First-principles data

Formula	System	Functional	Remark	Result
perovskite SrTiO$_{3}$ supercell of 8 formula units with 2 Ti replaced by In and 1 O removed	stress-free P1 structure, lowest-energy arrangement identified	DD-PBE0 on r2SCAN+rVV10 geometries	not checked against measurements	calculated band gap 3.78 eV
wurtzite GaN with B on 2.08% of the cation sites	stress-free, one quasi-random Ga47BN48 cell, lowest unconstrained path found for polarization reversal in 48 formula units	HSE06 on r2SCAN+rVV10 geometries	-	calculated band gap (at the transition state) 3.15 eV
180° wall with an (100) wall plane in the polar o-phase (Pca2_1) of ZrO$_{2}$	tetragonal mode keeps its sign, polar-layer registry maintained, lattice strain of +1.5% in a and 0% in b, normal to the polar direction	r2SCAN+rVV10	not checked against measurements	calculated band gap (of a single domain, on the supercell's k-mesh) 4.37 eV; calculated band gap (with the walls, on the supercell's k-mesh) 4.40 eV; valence band edge relative to the single-domain value 0.00 eV; CBM relative to the single-domain CBM 0.03 eV
orthorhombic antipolar Hf$_{0.5}$Zr$_{0.5}$O$_{2}$ (space group No. 61, Pbca) containing scandium on 6.25% of its cation sites and charge-balancing oxygen vacancies on 1.56% of its O sites	in-plane cell vectors of the polar phase's (001) plane scaled by -3% biaxial strain, own orientation of lowest energy, one special quasi-random Hf$_{15}$Zr$_{15}$Sc$_{2}$O$_{63}$ cell	HSE06 on r2SCAN+rVV10 geometries	not checked against measurements	calculated band gap (counting any defect levels) 5.13 eV
TiO$_{2}$ (rutile)	film orientation: (101), biaxial strain: +0.5%, SG: P1	HSE06 on r2SCAN+rVV10 geometries	not checked against measurements; its symmetry isn't settled	calculated band gap 3.40 eV
polar o-HfO$_{2}$ with 12.5% of the cations replaced by Y and 3.12% of the O sites left vacant as compensation	(111)-oriented film at +2% biaxial strain, single Hf$_{28}$Y$_{4}$O$_{62}$ special quasirandom structure	HSE06 on r2SCAN+rVV10 geometries	not checked against measurements	calculated band gap (counting any defect levels) 5.40 eV
AbC AcB-stacked antiparallel bilayer SnS$_{2}$	ε$_{xx}$ = ε$_{yy}$ = -2%, atomic planes listed from the bottom, A/B/C for anions and a/b/c for cations	HSE06 on r2SCAN+rVV10 geometries	not checked against measurements	calculated band gap 2.28 eV
polar orthorhombic (Pca21) HfO2 with Ce on 3.12% of the cation sites	stress-free, one quasi-random Hf31CeO64 cell, uniform polarization reversal with the polar and spacer layers swapping roles	HSE06 on r2SCAN+rVV10 geometries	another path to the same state is lower	calculated band gap (at the transition state) 4.22 eV
Te-substituted rutile TiO$_{2}$ (2 Te_Ti per 8-f.u. cell)	stress-free monoclinic Cm structure, one SQS configuration	HSE06 on r2SCAN+rVV10 geometries	not checked against measurements	calculated band gap 2.52 eV
polar orthorhombic (Pca21) Hf0.5Zr0.5O2 with La on 6.25% of the cation sites and compensating vacancies on 1.56% of the O sites	(111) film at -2% biaxial strain, one quasi-random Hf15Zr15La2O63 cell, uniform polarization reversal through the tetragonal structure	HSE06 on r2SCAN+rVV10 geometries	-	calculated band gap (at the transition state) 5.05 eV
layer-ordered wurtzite AlN with B on 25% of cation sites, all in every second (0001) cation layer	Al$_{36}$B$_{12}$N$_{48}$ supercell, cell shape and volume relaxed to zero stress	HSE06 on r2SCAN+rVV10 geometries	this method missed its lab check	calculated band gap (counting any defect levels) 4.74 eV
polar o-Hf$_{0.5}$Zr$_{0.5}$O$_{2}$ with 6.25% of the cations replaced by Y and 1.56% of the O sites left vacant as compensation	zero stress, single Hf$_{15}$Zr$_{15}$Y$_{2}$O$_{63}$ SQS cell, homogeneous polarization switching with polar and spacer layers interchanged	HSE06 on r2SCAN+rVV10 geometries	-	calculated band gap (at the transition state) 5.21 eV
cubic rocksalt (B1) Ga$_{0.75}$Sc$_{0.25}$N with 12.5% lutetium substitution on the cation sublattice	fully relaxed, single Ga$_{30}$Sc$_{12}$Lu$_{6}$N$_{48}$ SQS	HSE06 on r2SCAN+rVV10 geometries	this method missed its lab check	calculated band gap (counting any defect levels) 2.72 eV
wurtzite AlN with Be on 8.33% of the cation sites and O on 8.33% of the anion sites	stress-free, one quasi-random Al44Be4N44O4 cell	HSE06 hybrid DFT	this method missed its lab check	calculated band gap (counting any defect levels) 5.55 eV
antipolar orthorhombic (Pbca) Hf0.5Zr0.5O2 with Fe on 12.5% of the cation sites and compensating vacancies on 3.12% of the O sites	stress-free, one quasi-random Hf14Zr14Fe4O62 cell	r2SCAN meta-GGA	not checked against measurements	calculated band gap (counting any defect levels) 1.98 eV
wurtzite GaN alloyed with B at 4.17% of the cation sites	uniform switching path through layered-hexagonal, (0001) film, ε$_{biax}$ = -2%, one quasirandom Ga$_{46}$B$_{2}$N$_{48}$ cell	HSE06 on r2SCAN+rVV10 geometries	-	calculated band gap (at the transition state) 3.46 eV
Bi-doped m-Hf$_{0.5}$Zr$_{0.5}$O$_{2}$ (P21/c), 12.5 cat% Bi, with 3.12% compensating O vacancies	fully relaxed, single Hf$_{14}$Zr$_{14}$Bi$_{4}$O$_{62}$ SQS	DFT-LDA	not checked against measurements	calculated band gap (counting any defect levels) 2.40 eV
tetragonal (P42/nmc) ZrO2 with Si on 12.5% of the cation sites, with the dopants clustered on neighbouring sites	stress-free, Zr28Si4O64 cell	r2SCAN meta-GGA	not checked against measurements; the tetragonal cell is distorted, and is tetragonal only on average	calculated band gap (counting any defect levels) 4.24 eV
wurtzite Al$_{0.83}$Sc$_{0.17}$N alloyed with Ga at 33.3% of the cation sites	fully relaxed, single Al$_{24}$Ga$_{16}$Sc$_{8}$N$_{48}$ SQS	r2SCAN meta-GGA	the same calculation in HSE06 missed its lab check	calculated band gap (counting any defect levels) 3.76 eV
Pca2₁ Hf$_{0.5}$Zr$_{0.5}$O$_{2}$ with an uncompensated oxygen-vacancy concentration of 1.56% of the O sublattice	(001)-oriented film at 0% biaxial strain, single Hf$_{16}$Zr$_{16}$O$_{63}$ special quasirandom structure	GGA-PBEsol	not checked against measurements	calculated band gap (counting any defect levels) 1.43 eV
orthorhombic antipolar HfO$_{2}$ (space group No. 61, Pbca) containing gallium on 18.8% of its cation sites and charge-balancing oxygen vacancies on 4.69% of its O sites	fully relaxed, single Hf$_{26}$Ga$_{6}$O$_{61}$ SQS	HSE06 on r2SCAN+rVV10 geometries	not checked against measurements	calculated band gap (counting any defect levels) 5.22 eV
wurtzite Al$_{0.75}$Sc$_{0.25}$N alloyed with La at 16.7% of the cation sites	fully relaxed, single Al$_{28}$Sc$_{12}$La$_{8}$N$_{48}$ SQS	r2SCAN meta-GGA	the same calculation in HSE06 missed its lab check	calculated band gap (counting any defect levels) 2.54 eV
Al$_{0.75}$Sc$_{0.25}$N:Mg,O (rock salt, Mg cation fraction 4.17%, O anion fraction 4.17%)	fully relaxed, single Al$_{34}$Sc$_{12}$Mg$_{2}$N$_{46}$O$_{2}$ SQS	r2SCAN+rVV10	the same calculation in HSE06 missed its lab check	calculated band gap (counting any defect levels) 2.26 eV
La-doped m-HfO$_{2}$ (P21/c), 18.8 cat% La, with 4.69% compensating O vacancies	fully relaxed, single Hf$_{26}$La$_{6}$O$_{61}$ SQS	r2SCAN+rVV10	not checked against measurements	calculated band gap (counting any defect levels) 4.35 eV
cubic zinc-blende AlN with 12.5% of the cations substituted by Zn and 12.5% by Si	fully relaxed, single Al$_{36}$Zn$_{6}$Si$_{6}$N$_{48}$ SQS	r2SCAN meta-GGA	the same calculation in HSE06 missed its lab check	calculated band gap (counting any defect levels) 2.85 eV
polar o-ZrO$_{2}$ with 6.25% of the cations replaced by In and 1.56% of the O sites left vacant as compensation	(001)-oriented film at 0% biaxial strain, single Zr$_{30}$In$_{2}$O$_{63}$ special quasirandom structure	HSE06 on r2SCAN+rVV10 geometries	not checked against measurements	calculated band gap (counting any defect levels) 4.96 eV
wurtzite AlN:Ca (12.5% of cation sites) with compensating N vacancies (4.17% of N sites)	fully relaxed, single Al$_{42}$Ca$_{6}$N$_{46}$ SQS	HSE06 hybrid DFT	this method missed its lab check	calculated band gap (counting any defect levels) 1.76 eV
antipolar orthorhombic Pbca Hf$_{0.25}$Zr$_{0.75}$O$_{2}$	fully relaxed, single Zr$_{24}$Hf$_{8}$O$_{64}$ SQS	r2SCAN meta-GGA	-	calculated band gap 4.40 eV
polar orthorhombic (Pca21) HfO$_{2}$ with Zr on 50% of the cation sites	fully relaxed, single Hf$_{16}$Zr$_{16}$O$_{64}$ SQS	r2SCAN meta-GGA	-	calculated band gap (counting any defect levels) 4.57 eV
TiO$_{2}$ in the rutile structure with Ti partially replaced by Al and Ta (1 and 1, respectively, in 8 formula units)	lowest-energy configuration found, (110) film epitaxially strained to SnO$_{2}$, space group Cm	DD-PBE0 on r2SCAN+rVV10 geometries	not checked against measurements; functionals give different space groups; for one orientation of the dopants	calculated band gap 3.46 eV
the 180° domain wall on (010) in polar orthorhombic (Pca21) HfO2	with the tetragonal pattern reversed and the polar layers in register, which is locally Pbca, at +1% biaxial strain across the polar axis	r2SCAN+rVV10	not checked against measurements	calculated band gap (of a single domain, on the supercell's k-mesh) 4.97 eV; calculated band gap (with the walls, on the supercell's k-mesh) 4.87 eV; valence band edge relative to the single-domain value -0.01 eV; CBM relative to the single-domain CBM -0.11 eV
AlN in the flat-layer P6_3/mmc-type hexagonal structure (planarity imposed), 41.7% of cation sites occupied by Lu	fully relaxed, single Al$_{28}$Lu$_{20}$N$_{48}$ SQS	HSE06 on r2SCAN+rVV10 geometries	this method missed its lab check	calculated band gap (counting any defect levels) 2.53 eV